Computed values

subsurface oxygen occupying an interstitial position in Si-terminated Mo3Si(110), oxygen overlayer of 4.4 atoms/nm² (3 per cell), most loosely bound atom at its most stable interstitial site 2.15–4.3 Å deep, others left adsorbed by rev-vdW-DF2 => lowest of the three O normal-mode frequencies in a rigid host 473 cm-1, second lowest of the three O normal-mode frequencies in a rigid host 546 cm-1, O vibrational frequency (highest of three modes, frozen lattice) 684 cm-1
atomic oxygen on Cu(110), most favorable site, 1.8 O atoms nm⁻² by rev-vdW-DF2 => lowest of the three O normal-mode frequencies in a rigid host 282 cm-1, second lowest of the three O normal-mode frequencies in a rigid host 388 cm-1, O vibrational frequency (highest of three modes, frozen lattice) 426 cm-1
interstitial O atom in the subsurface layers of the Ni/Si-terminated NiSi(111) slab, axes b < a < c, 1.3 O atoms/nm², most stable site 2.15 to 4.3 Å deep by rev-vdW-DF2 => lowest of the three O normal-mode frequencies in a rigid host 297 cm-1, second lowest of the three O normal-mode frequencies in a rigid host 356 cm-1, O vibrational frequency (highest of three modes, frozen lattice) 539 cm-1
atomic oxygen on Ir(111), most favorable site, 1.7 O atoms nm⁻² by rev-vdW-DF2 => lowest of the three O normal-mode frequencies in a rigid host 342 cm-1, second lowest of the three O normal-mode frequencies in a rigid host 350 cm-1, O vibrational frequency (highest of three modes, frozen lattice) 486 cm-1